Simulation summary

| compound | space group | system | theory | remark | result |
|---|---|---|---|---|---|
| ordered AgIn0.5Ga0.5Te2 | I-42m | (100) face, film thickness 6.3 Å | WC | doubtful: it includes the strain energy of another functional's geometry | surface energy 0.46 J m-2 |
| RhCaGeSi2 | I4mm | neutral vacant Ca site, 25-site supercell | rMS-RPBEl | - | DOS near EF (about ±0.4 eV) 0.413 states/eV per atom |
| PdNi5 intermetallic | P-3m1 | (10-10) face, film thickness 6.6 Å | DFT-LDA | - | calculated band-gap energy 0.00 eV |
| Y3PdNiCuAl3 | P3 | - | r2SCAN+rVV10 | - | DOS near EF (about ±0.4 eV) 0.648 states/eV per atom |
| LaGa6Al intermetallic | P4/mmm | Tl dopant on an Al site, substituted fraction x = 1/4 | DFT (PBEsol) | - | substitutional energy 1.03 eV |
| TaRh2 intermetallic | I4_1/amd | (001) face, film thickness 6.0 Å | r2SCAN meta-GGA | - | DOS near EF (about ±0.2 eV) 0.536 states/eV per atom |
| Mg2C3 (magnesium carbide) | C2/m | (010) face, film thickness 11.6 Å | HSE06 hybrid DFT | - | E_vac − E_CBM 2.11 eV |
| BaAlP2O8 | P-3m1 | neutral P vacancy, 36-atom cell, from the pure elements | WC | doubtful: it includes the strain energy of another functional's geometry | ΔEf 13.79 eV |
| RuIrO4 | I41md | - | optB86b-vdW | doubtful: it includes the strain energy of another functional's geometry | ΔEf -1.11 eV atom⁻¹ |
| TaW2MoSe8 (tantalum tungsten molybdenum selenide) | P-6m2 | neutral vacant W site, 36-atom supercell, referenced to the pure elements | PET-OMAD-S (machine-learned potential) | doubtful: it includes the strain energy of another functional's geometry | ΔEf 4.47 eV |
| TiS5 | Cmcm | sheet, 1 layer | r2SCAN+D3(BJ) | - | ΔEf -0.70 eV atom⁻¹ |
| ordered Cd0.2Hg0.8Te | I-4 | - | DFT (PBEsol) | - | bulk elastic modulus 42 GPa |